Crystal, Symmetry, Functional, Result
Zr4ZnO2, Cmcm, r2SCAN, particle elongation (Gibbs–Wulff construction) 1.02; Wulff shape flatness 1.042; fractional area of the dominant set of symmetry-equivalent faces on the Wulff polyhedron 22 %; weighted surface energy γ̄ (Wulff shape) 1.61 J/m²; formation energy of a 5 nm nanoparticle -1.502 eV atom⁻¹; ECS sphericity 0.95
AuIn16Nb15O48, P1, r2SCAN+rVV10, formation enthalpy -2.24 eV atom⁻¹
orthorhombic Zn2BeO3, "Imm2, no. 44", r2SCAN+rVV10, formation enthalpy -2.06 eV atom⁻¹
TlHfF5, P21/c, r2SCAN, mean atomic volume 14.8 Å3/atom